DFT results

Si3C2Ge (P21), P substituting for C (site 1 of 2), 1 in 8
functional: DFT-PBE
substitutional energy: 0.9 eV

ordered In₀.₄Ga₀.₆As (No. 8), Si_In (site 1 of 2), sublattice concentration 1/6
functional: DFT-PBEsol
remark: doubtful
substitutional energy: 0.5 eV

ScInN2 (R-3m), (10-10) surface, 4.7 Å film
functional: WC
calculated electronic band gap: 0.0 eV

MoSi₃C₄ (No. 156), neutral Vac_Mo, 32-atom supercell
functional: DFT-PBEsol
remark: doubtful: the average over energy may be far from the value at the Fermi level itself, and can even change the other way
average DOS within approximately ±0.4 eV of the Fermi level: 0.204 states/eV per atom

1T-CrTe₂
functional: rev-vdW-DF2
average DOS within approximately ±0.2 eV of the Fermi level: 0.508 states/eV per atom
mean carrier speed at the Fermi energy: 5.170 10⁵ m/s
electron spin polarization in an energy window around EF: 48.85 %
highest spin magnetic moment among all atomic sites: 2.671 μ_B

Ge2Sc2Te5 (P-3m1), neutral H interstitial, 36-atom cell
functional: DFT (LDA)
net spin magnetic moment per cell: 1 μ_B
highest spin magnetic moment among all atomic sites: 0.467 μ_B

Co₂PdNi (No. 166), (112̄0) surface, d_slab = 3.8 Å
functional: DFT-PBEsol
mean nearest-neighbour distance: 2.343 Å
height difference between the highest and lowest nuclei in the film: 2.796 Å
shortest interatomic contact: 2.178 Å

rutile (TiO₂), (110) surface, d_slab = 9.7 Å
functional: DFT-PBEsol
E_surf: 0.9 J/m²
measured: TiO2 (rutile, P42/mnm): mean surface energy = 2.2 J/m² (anhydrous surface)

WMoS₃Se (No. 8), 2D sheet, 1-layer slab
functional: PBE+D3(BJ)
remark: doubtful
electron affinity χ: 4.1 eV

In₃GaAl₂As₆ (No. 6)
functional: PBE+D3
remark: doubtful: the gap is so narrow that the bands may be inverted
effective mass of electrons: 0.03 m₀

Cr₃Ge₂ (No. 187), Ga_Ge (3-fold site), sublattice concentration 1/12
functional: MACE-MPA-0 (machine-learned potential)
substitutional energy: 0.0 eV

Pb₄SSe₂Te (No. 8), 2D sheet, 2L
functional: HSE06@PBE
calculated electronic band gap: 1.3 eV